First-principles data

## BaMgBi2 [#139]
DFT-PBEsol results
formation energy: -0.69 eV per atom

## Cu2SiSe3 [Cc]
rSCAN results
remark: doubtful: it includes the strain energy of another functional's geometry
formation energy: -0.35 eV per atom

## Ba6W3O14 [#143]
DFT-PBEsol results
remark: doubtful: it relaxed to a cell whose proportions differ from the given one's by over 8%
formation energy: -2.59 eV per atom

## Li2TlICl2 [#121]
DFT-r2SCAN results
formation energy: -1.60 eV per atom

## Hf3Ta2SbN6 [#156]
MACE-MPA-0 (machine-learned potential) results
formation energy: -1.10 eV per atom

## CdZnSSe [#186]
DFT-r2SCAN results
formation energy: -0.83 eV per atom

## Nb4CdC2As [#187]
PET-OMAD-S (machine-learned potential) results
formation energy: -0.55 eV per atom

## LiYTi2O6 [#146]
r2SCAN+rVV10 results
remark: doubtful: it includes the strain energy of another functional's geometry
formation energy: -3.39 eV per atom

## NiAuPd3Al [#187]
AM05 results
remark: doubtful: it includes the strain energy of another functional's geometry
formation energy: -0.24 eV per atom

## SnPd3Te6 [#160]
DFT-PBEsol results
formation energy: -0.32 eV per atom

## Pb2TiSnO6 [#123]
vdW-DF-C09 results
remark: doubtful: it includes the strain energy of another functional's geometry
formation energy: -2.03 eV per atom

## NaLi2Ba3SbBi2 [#44]
vdW-DF results
remark: doubtful: it includes the strain energy of another functional's geometry
formation energy: -0.92 eV per atom

## CuSnSb [P3m1]
DFT-PBEsol results
formation energy: 0.05 eV per atom

## Ta3Cu2Al4 [#12]
GAM results
remark: doubtful: it includes the strain energy of another functional's geometry
formation energy: -0.13 eV per atom

## PdNi2InSb [#156]
vdW-DF-cx results
formation energy: -0.14 eV per atom

## HfTiFe3As2 [#160]
DFT (LDA) results
remark: doubtful: it includes the strain energy of another functional's geometry
formation energy: -0.66 eV per atom

## MoSe2 [#12]
DFT (LDA) results
formation energy: -0.57 eV per atom
experiment: MoSe2 (P63/mmc): formation enthalpy = -234.4 kJ/mol (298 K, fluorine combustion calorimetry)

## Nb2AlMo [#225]
RPA@r2SCAN results
remark: doubtful: it includes the strain energy of another functional's geometry
formation energy: -0.10 eV per atom

## CoRu5 [#38]
PET-OMat-S (machine-learned potential) results
formation energy: 0.06 eV per atom

## TiPtGeSi [#31]
DFT (LDA) results
remark: doubtful: it includes the strain energy of another functional's geometry
formation energy: -0.53 eV per atom

## Ga6PAs5 [#146]
PET-MAD-S 1.6 (machine-learned potential) results
formation energy: -0.44 eV per atom

## Ti4Mn [#87]
RPA@r2SCAN results
formation energy: -0.08 eV per atom

## RuRhCo4 [#12]
DFT-HSE06 results
remark: doubtful: it includes the strain energy of another functional's geometry
formation energy: 0.18 eV per atom

## Mg2Cd3S4Se [#44]
DFT-HSE06 results
formation energy: -1.05 eV per atom